## Mo2Se3Te [P3m1], +1% biaxial strain in the (0001) plane, other dimensions held
PBE+D3(BJ) results
mean distance to the nearest neighbour: 2.570 Å
shortest distance from Se to its first shell of neighbours: 2.535 Å
longest distance from Se to its first shell of neighbours: 2.548 Å

## CaHg$_2$P$_2$ [I4/mmm, #139], fixed CaHg$_2$As$_2$ cell
PBE+D3(BJ) results
mean distance to the nearest neighbour: 2.611 Å
mean distance from the P site to its first shell of neighbours: 2.121 Å

## Al$_{13}$Os$_4$ [C2/m, #12], +2.4% [001]/[010] shear strain
PBEsol results
mean distance to the nearest neighbour: 2.540 Å
shortest distance from Al to its first shell of neighbours: 2.466 Å
longest distance from Al to its first shell of neighbours: 3.312 Å

## Pb$_2$TeS [Ima2, #46], fixed In$_2$TeS cell
PBE results
mean distance to the nearest neighbour: 2.942 Å
mean distance from the Pb site to its first shell of neighbours: 3.596 Å

## HfSi$_3$O$_8$ [P2, #3], +1.5% biaxial strain in (001), no Poisson relaxation
PBE results
mean distance to the nearest neighbour: 1.812 Å
shortest distance from O to its first shell of neighbours: 1.727 Å
longest distance from O to its first shell of neighbours: 2.026 Å

## WZr2TiSi4 [Pm], on the lattice of HfZr2TiSi4
PBE results
mean distance to the nearest neighbour: 2.575 Å
mean distance from the W site to its 7 nearest neighbours: 2.684 Å

## Pt3NiGe2Si2 [Pm], +3% shear strain between [010] and [100]
PBEsol results
mean distance to the nearest neighbour: 2.406 Å
shortest distance from Ge to its first shell of neighbours: 2.421 Å
longest distance from Ge to its first shell of neighbours: 2.841 Å

## Sr$_2$ZrTiO$_6$ [Pmm2, #25], fixed Ba$_2$ZrTiO$_6$ cell
PBE results
mean distance to the nearest neighbour: 2.099 Å
mean distance from the Sr site to its 12 nearest neighbours: 2.955 Å

## Mg2ZnO3 [P-3m1], +2.4% biaxial strain in the (0001) plane, other dimensions held
r²SCAN results
mean distance to the nearest neighbour: 2.140 Å
shortest distance from O to its first shell of neighbours: 2.131 Å
longest distance from O to its first shell of neighbours: 2.165 Å

## GeSb$_2$Se$_4$, nanosheet, biaxially strained in plane by +1.2%
rev-vdW-DF2 results
mean distance to the nearest neighbour: 2.793 Å
height between the outermost atoms: 10.39 Å
shortest distance from Ge to its first shell of neighbours: 2.652 Å
longest distance from Ge to its first shell of neighbours: 2.652 Å

## Pb$_3$Si$_4$C$_3$Ge$_4$ [R3m, #160], fixed Sn$_3$Si$_4$C$_3$Ge$_4$ cell
r2SCAN+rVV10 results
mean distance to the nearest neighbour: 2.214 Å
mean distance from the Pb site to its first shell of neighbours: 2.976 Å

## SnSiO$_4$ [Cmmm, #65], fixed TiSiO$_4$ cell
PBEsol results
mean distance to the nearest neighbour: 1.790 Å
mean distance from the Sn site to its 6 nearest neighbours: 1.986 Å